We ran rev-vdW-DF2//r2SCAN+rVV10 on the reaction C-H* + RuO4 → C-(RuO4·H)* at a full inhibitor layer of 1,3-dimethylimidazol-2-ylidene (bound by IMe + H* → C5H9N2*; 0.7 per nm²) on methylated amorphous SiO2 with 2.8 Si-CH3/nm² and 1.4 OH/nm² (model of SiOCH) (1.45 nm² periodic slab model) (remark: not checked against measurements; an unconfirmed saddle; one patch of a glass that a learned potential made; the slab may have a lower form) and found that its apparent activation energy relative to the separated reactants is 0.76 eV, its activation barrier from the adsorbed state is 1.11 eV and its shift of the transition-state energy by the inhibitor, inhibited less uninhibited surface, each at its best site is -0.06 eV.
We ran LAK ΔSCF on r2SCAN geometries on a Ga atom (neighbours O at 1.83, 1.84 and 1.86 Å; H at 1.63 Å; nearest metal Zn at 3.10 Å; 1.63 Å from the defect) at an O vacancy holding one H (charge -1; as H on metal; the missing O was bonded to 1 In, 1 Ga and 1 Zn; nearest metals Zn at 1.6 Å, Ga at 2.1 Å, In at 2.7 Å, In at 3.6 Å and In at 3.7 Å) in low-density non-crystalline InGaZnO4 (mass density 5.24 g/cm³) (remark: not checked against measurements; a learned potential made the glass; metals trap two of the electrons, and in HSE06 such forms are almost never as stable as charge +1; includes a lasting rearrangement of the glass; without the cell's charged background, about 0.2 eV higher per unit of positive charge) and found that its Ga 2p binding energy relative to the average for gallium in the defect-free film is 0.52 eV.